In4Ga2Se5S (P3m1), at 8 GPa by r2SCAN+D3(BJ) -> electron effective mass 0.36 electron masses